| Compound | System | Theory | Remark | Result |
|---|---|---|---|---|
| clean (001) face of HfO$_{2}$ in the monoclinic phase | O atom (in C3H7O; bonded to C, and to Hf of the surface; accepting an H bond from O) of reacted iPrOH (split into C3H7O (on Hf) and H (on O)), surface coverage 0.95 nm⁻² | PBEsol ΔSCF on r2SCAN+rVV10 geometries | not checked against measurements; the surface is metastable, as it has a lower form; other products may be lower | core-level O 1s binding-energy shift (relative to O bonded to H and C in gaseous iPrOH) -1.78 eV |
| m-zirconia | Ga-Sr pair (Ga$_\text{Zr}$–Sr$_\text{Zr}$), charge -3, atom: O with 1 Ga at 1.87 Å, 1 Zr at 2.02 Å and 1 Sr at 2.36 Å, 1.9 Å from the defect | HSE06 ΔSCF on r2SCAN geometries | such values missed their lab check | core-level O 1s binding-energy shift (relative to the same site in the perfect crystal) -1.21 eV; core-level O 1s binding-energy shift (relative to the mean over O's sites in the perfect crystal) -1.46 eV |
| clean Rh(111) | O atom (in C3NiO3; bonded to C; O-C 1.17 Å; one of 2 alike) of the adsorbed product of the step Ni(CO)4 → Ni(CO)3* + CO*, surface coverage 1.01 nm⁻² | RPBE ΔSCF on r2SCAN+rVV10 geometries | not checked against measurements; the product may have lower forms | core-level O 1s binding-energy shift (relative to O bonded to C in gaseous Ni(CO)4, after adding the adsorbate-free surface's work function) -3.89 eV |
| HfO$_{2}$/SiO$_{2}$ bilayer on (001) silicon | O atom (bonded to 3 Hf at 2.01 to 2.21 Å; 0.3 Å from the defect's centre; 3.2 Å into the amorphous HfO2 from the SiO2/HfO2 interface nearest the channel's upper face) at an O vacancy (charge +2; 3.5 Å into the amorphous HfO2 from the SiO2/HfO2 interface nearest the channel's upper face) in a stack | HSE06 ΔSCF | atoms' shifts narrowly missed their lab check; one small model of the interface; atoms move off their sites; the defect has rebonded away from its first site; a final state kept from drawing electrons into an empty level | core-level O 1s binding-energy shift (relative to the same atom without the defect) 1.01 eV |
| amorphous HfO2 on amorphous In3GaZn2O8 | O atom (bonded to 3 Hf at 2.00 to 2.22 Å; 2.8 Å from the defect's centre; 1.9 Å into the amorphous HfO2 from the interface) at an O vacancy (charge 0; 0.7 Å into the amorphous In3GaZn2O8 from the interface) in a stack | r2SCAN ΔSCF on HSE06 geometries | atoms' shifts narrowly missed their lab check; one small model of the interface | core-level O 1s binding-energy shift (relative to the mean line inside the amorphous HfO2 without the defect) 0.27 eV |
| a-HfO$_{2}$ on a-Al$_{2}$O$_{3}$ | O atom (bonded to 3 Al at 1.77 to 1.83 Å; 2.3 Å from the defect's centre; 3.7 Å into the amorphous Al2O3 from the interface) at an O vacancy (charge 0; 3.1 Å into the amorphous Al2O3 from the interface) in a stack | r2SCAN ΔSCF on HSE06 geometries | atoms' shifts narrowly missed their lab check; one small model of the interface | core-level O 1s binding-energy shift (relative to the mean line inside the amorphous Al2O3 without the defect) 0.12 eV |
| amorphous In-Ga-Zn oxide (In:Ga:Zn = 2:1:3) | O atom (neighbours Zn at 1.99 Å (which has 4 O), In at 2.12 Å (4 O), In at 2.19 Å (6 O), In at 2.29 Å (5 O); 2.43 Å from the defect) at an O vacancy holding one H (charge +1; as H on metal; the missing O was bonded to 4 In; nearest metals In at 2.1 Å, In at 2.2 Å, In at 2.4 Å, In at 2.7 Å and Zn at 3.0 Å) | HSE06 ΔSCF on r2SCAN geometries | not checked against measurements; a learned potential made the glass; without the cell's charged background, about 0.2 eV higher per unit of positive charge | core-level O 1s binding-energy shift (relative to its element's mean in the defect-free film) 0.41 eV |
| a-HfO$_{2}$ on a-InGaZnO$_{4}$ | O atom (bonded to 3 Hf at 2.03 to 2.24 Å; 2.5 Å from the defect's centre; 3.3 Å into the amorphous HfO2 from the interface) at an O vacancy (charge 0; 1.9 Å into the amorphous HfO2 from the interface) in a stack | r2SCAN ΔSCF on HSE06 geometries | atoms' shifts narrowly missed their lab check; one small model of the interface; includes a wider rearrangement of the stack; atoms move off their sites; the carrier is trapped on other atoms nearby | core-level O 1s binding-energy shift (relative to the mean line inside the amorphous HfO2 without the defect) -0.24 eV |
| amorphous Ga-Zn mixed oxide with a molar Ga-to-Zn ratio of 1:1 | O atom (neighbours Ga at 1.80 Å (which has 4 O), Zn at 1.98 Å (4 O), Ga at 2.02 Å (5 O)), melt-quench model no. 6, without defects | r2SCAN ΔSCF | not checked against measurements; a learned potential made the glass | core-level O 1s binding-energy shift (relative to its element's mean in the defect-free film) -0.57 eV |
| a-InGaZnO (In:Ga:Zn = 2:3:1) | O atom (neighbours Ga at 1.83 Å (which has 4 O), In at 2.11 Å (5 O), In at 2.13 Å (4 O); 2.59 Å from the defect) at an O vacancy holding one H (charge +1; as H on metal; the missing O was bonded to 3 In; nearest metals In at 2.0 Å, In at 2.1 Å, In at 2.4 Å, Ga at 3.1 Å and Zn at 3.3 Å) | HSE06 ΔSCF on r2SCAN geometries | not checked against measurements; a learned potential made the glass; without the cell's charged background, about 0.2 eV higher per unit of positive charge | core-level O 1s binding-energy shift (relative to its element's mean in the defect-free film) -0.01 eV |
| amorphous Ga-Zn mixed oxide with a molar Ga-to-Zn ratio of 1:5 | O atom (neighbours Ga at 1.84 Å (which has 4 O), Zn at 1.90 Å (3 O), Zn at 1.95 Å (4 O); 2.86 Å from the defect) at an O vacancy (charge 0; the missing O was bonded to 4 Zn; nearest metals Zn at 1.6 Å, Zn at 1.7 Å, Zn at 1.7 Å, Zn at 2.0 Å and Zn at 3.1 Å) | LAK ΔSCF on r2SCAN geometries | not checked against measurements; a learned potential made the glass | core-level O 1s binding-energy shift (relative to its element's mean in the defect-free film) -0.12 eV |